Calculated properties

Crystal  Case  Functional  Remark  Result
amorphous In-Ga-Zn oxide (In:Ga:Zn = 4:1:1)  O atom (bonded to 2 In and 2 Ga; 3.42 Å from the defect) at an O vacancy (charge +2; the missing O was bonded to 3 In and 1 Ga; nearest metals Ga at 2.1 Å, In at 2.5 Å, In at 2.5 Å, In at 2.6 Å and Zn at 2.8 Å)  r2SCAN meta-GGA  such values missed their lab check; a learned potential made the glass  quadrupole coupling C_Q of ¹⁷O 3.40 MHz; field-gradient asymmetry η 0.31
(101) face of alpha-cristobalite SiO2 carrying 4.9 hydroxyls per square nanometre as single silanols  C atom (in C8H21HfN2O; bonded to 3 H and C; one of 4 alike) of the adsorbed product of the step O-Hf(NEt2)3* + H2O → O-Hf(NEt2)2(OH)* + HNEt2 (earlier: Hf(NEt2)4 binds at O-H and loses NEt2 as HNEt2), coverage 0.61 per nm²  r²SCAN ΔSCF on r²SCAN+rVV10 geometries  not checked against measurements; the product may have lower forms  core-level C 1s binding-energy shift (relative to C bonded to 3 H and C in gaseous Hf(NEt2)4) -0.03 eV; initial-state part of the C 1s shift (relative to C bonded to 3 H and C in gaseous Hf(NEt2)4) 0.29 eV; final-state (screening) part of the C 1s shift (relative to C bonded to 3 H and C in gaseous Hf(NEt2)4) -0.32 eV